Crystal	Space group	Method	Result
BaNb₃S₆	P6₃/mcm	DFT-r2SCAN	intensity reflection coefficient at 450 nm 36 %; intensity reflection coefficient at 550 nm 34 %; intensity reflection coefficient at 633 nm 31 %; intensity reflection coefficient at 650 nm 31 %
Ti2CrIr2AgAl2	P-4m2	DFT-r2SCAN	intensity reflection coefficient at 450 nm 46 %; intensity reflection coefficient at 550 nm 52 %; intensity reflection coefficient at 633 nm 51 %; intensity reflection coefficient at 650 nm 51 %
Ba₂RhZn₄	I4/mmm	DFT-r2SCAN	barium 5d density of states at the Fermi energy per eV per barium atom 1.23; rhodium 4d density of states at the Fermi energy per eV per rhodium atom 0.22; zinc 3d density of states at the Fermi energy per eV per zinc atom 0.007
HfRhPdAu	Pmmm	DFT-r2SCAN	theoretical band gap in the presence of spin-orbit coupling 0.00 eV